{"formula": "CdSn₃Te₄", "sg": "P4/mmm", "case": "Cu-on-Sn substitution (site 1 of 2), substituted fraction x = 1/12", "xc": "DFT (LDA)", "remark": "doubtful: it includes the strain energy of another functional's geometry", "energy of substitution [eV]": 1.17}
{"formula": "Ruddlesden–Popper Sr3Ti2O7", "sg": "I4/mmm", "case": "Au substituting for Ti, 1 in 8", "xc": "PET-OMat-S (machine-learned potential)", "energy of substitution [eV]": 10.70}
{"formula": "Cd₄Hg₂S₃Se₃", "sg": "Pmm2", "case": "P-on-Se substitution (site 1 of 3), substituted fraction x = 1/6", "xc": "DFT (LDA)", "energy of substitution [eV]": 1.97}
{"formula": "ordered CuGa₀.₅Al₀.₅O₂", "sg": "Imm2", "case": "Hg-on-Cu substitution (site 2 of 3), substituted fraction x = 1/8", "xc": "r2SCAN+rVV10", "energy of substitution [eV]": 1.99}
{"formula": "Al₃Sc₅", "sg": "C2/m", "case": "Ge-on-Al substitution (next to 12 Sc), substituted fraction x = 1/12", "xc": "hybrid DFT (HSE06)", "energy of substitution [eV]": -0.62}
{"formula": "NbSnTi₂", "sg": "P4/mmm", "case": "Mo-on-Ti substitution, substituted fraction x = 1/16", "xc": "hybrid DFT (HSE06)", "energy of substitution [eV]": 0.36}
{"formula": "Ge₇S₂Te₅", "sg": "Cm", "case": "Se-on-Te substitution (site 3 of 5), substituted fraction x = 1/15", "xc": "vdW-DF", "remark": "doubtful: it includes the strain energy of another functional's geometry", "energy of substitution [eV]": -0.31}
{"formula": "Sc2Rh4Cu2B", "sg": "I4/mmm", "case": "Ga substituting for B, 1 in 4", "xc": "BEEF-vdW", "remark": "doubtful: it includes the strain energy of another functional's geometry", "energy of substitution [eV]": 1.95}
{"formula": "AlGe₄Pt₃Y₂", "sg": "P4̄m2", "case": "In-on-Ge substitution (site 3 of 3), substituted fraction x = 1/16", "xc": "AM05", "remark": "doubtful: it includes the strain energy of another functional's geometry", "energy of substitution [eV]": 1.17}
{"formula": "SSeTeZn₃", "sg": "Pm", "case": "Sb-on-Te substitution (site 1 of 2), substituted fraction x = 1/4", "xc": "r2SCAN+D3(BJ)", "remark": "doubtful", "energy of substitution [eV]": 1.63}
{"formula": "ordered Ba₀.₅Sr₀.₅AgP", "sg": "P3̄m1", "case": "S-on-P substitution, substituted fraction x = 1/8", "xc": "PBEsol+D3", "remark": "doubtful: it includes the strain energy of another functional's geometry", "energy of substitution [eV]": -0.65}
{"formula": "AlCoIrTi", "sg": "P4mm", "case": "Cu-on-Ir substitution, substituted fraction x = 1/8", "xc": "hybrid DFT (HSE06)", "remark": "doubtful: it includes the strain energy of another functional's geometry", "energy of substitution [eV]": 1.52}